Computed values

DFT (LDA) predicts that Cd-substituted wurtzite ZnS (4.17% cation-site substitution) (fully relaxed Zn46Cd2S48 supercell, one special quasi-random structure) (remark: not checked against measurements) has a basal-plane static dielectric constant at fixed strain of 8.54, an ε_zz (static, z ∥ c) at constant strain of 9.04, an ε_∞,⊥ of 6.09 and an ε_zz^∞ (z ∥ c) of 6.23.
r2SCAN+rVV10 gives the reaction Zn(CH3CN)* + 2 F* → Zn vacancy + ZnF2(CH3CN)(g) at a top Zn atom (originally bonded to 5 F) on ZnF2(110) (cell area 1.65 nm²) (remark: not checked against measurements) an etch product desorption energy of 4.68 eV.
hybrid DFT (HSE06) predicts that a defect pair of a C-for-Si substitution and a F-for-O substitution in alpha-quartz silica (space group #154) (net magnetization 0 μB (q = +1), 1 μB (q = 0), metastable geometry for q = +1) (remark: it has rearranged away from the named sites; such energies were too low in their lab check) has a vertical optical emission energy, conduction band to defect, charge +1 before capture of 0.83 eV, a vertical absorption energy for exciting an electron from the defect at charge 0 to the conduction band of 5.41 eV, a vertical emission energy for radiative hole capture at charge state 0 of 2.41 eV and a vertical photoionization energy for hole emission from charge state +1 of 6.99 eV.
PBEsol on HSE06 geometries gives a defect pair of a vacant Ga site and an interstitial H atom in GaP (gallium phosphide) (charge 0, spin 1, about C3v symmetry, nucleus: Ga with 4 P at 2.36 to 2.38 Å, 2.36 Å from the atom with the most spin, mean of 6 alike) a net unpaired spin inside the atomic Voronoi polyhedron of 0.019 electrons.
HSE06 (relaxed in HSE06) gives F on O's site in amorphous In-Ga-Zn oxide (In:Ga:Zn = 1:1:2) (at an O site originally bonded to Ga at 1.83 Å, Zn at 1.95 Å, Zn at 1.97 Å, Zn at 2.05 Å) (remark: a learned potential made the glass; not checked against measurements; one site in one model) a Fermi level, counted upwards from the conduction band minimum, at which the ion takes two electrons and parts into a neutral O vacancy and a distant ion (charge +1) of 0.29 eV.
r2SCAN+rVV10 gives the reaction H(g) → H(surface) on initially clean, unterminated 4H-SiC(11-20) after adsorbing 14.9 nm⁻² of H (cell area 1.07 nm²) (remark: this method missed its lab check on metals) a coverage-averaged reaction energy, 0 → this coverage of -3.64 eV.
r2SCAN+rVV10 with HSE06 band edges gives a Sr-for-Hf substitution in 1T-hafnium disulfide (space group #164) (remark: a charge may not be stable; a further charge may be stable) a highest stable defect charge state of 2 e.
ωB97M-V//r2SCAN+rVV10 predicts that the ligand transfer F* + SiHCl(CH3)2 → Cl* + SiHF(CH3)2, which hands Cl to a top Zr atom (originally bonded to 6 F) on amorphous ZrF4 (cell area 1.39 nm²) (remark: r2SCAN+rVV10 missed its lab check on barriers; one site of one small amorphous model) has an activation energy from the adsorbed state of 0.78 eV, a relative energy of the transition state, with the separated reactants as zero of 0.03 eV, a reverse reaction barrier with the products still adsorbed of 0.90 eV and an overall barrier height with desorption, max(E_j − E_i) for state j after state i of 0.78 eV.
RPBE ΔSCF on r2SCAN+rVV10 geometries predicts that an O atom (bonded to C; one of 6 alike) of intact adsorbed dicobalt hexacarbonyl tert-butylacetylene on bare Cu(111) (coverage 0.67 per nm²) (remark: its lab check passed, but had no case like this; partly dissociated, with a bond stretched by over 18%) has an E_B(O 1s) (E_F = 0, calibrated to one experimental line) of 531.59 eV.
DFT (LDA) gives aluminum-doped wurtzite ZnO (4.17% of the cation sites) with 2.08% compensating cation vacancies (fully relaxed Zn45Al2O48 supercell, one special quasi-random structure) (remark: not checked against measurements) a basal-plane static dielectric constant at fixed strain of 9.24 and an ε_zz (static, z ∥ c) at constant strain of 9.92.
RPBE//rev-vdW-DF2 predicts that Ni(tmeda)Cl2 adsorbed on Al/Ni-terminated NiAl(110) precovered with 5.5 C2H5 per nm² (1.64 nm² cell, tmeda: tetramethylethylenediamine) (remark: the same calculation in rev-vdW-DF2 missed its lab check on clean surfaces; the layer has a lower arrangement that the search missed; the search may have missed a lower arrangement of the layer; may be bound too weakly, as this method favours another spin) has a ΔE_ads (negative for stable adsorption) of 1.48 eV and a change in adsorption energy relative to the clean surface (positive = weaker binding) of 1.56 eV.
B2GP-PLYP-D3(BJ)//ωB97X-D3(BJ) predicts that the gas-phase dissociative ionization e⁻ + NiF(iPr-amd) → NiF⁺ + iPr-amd + 2 e⁻ (iPr-amd: N,N'-diisopropylacetamidinato) (remark: not checked against measurements) has a minimum energy thermochemically required for the reaction at 0 K of 13.29 eV.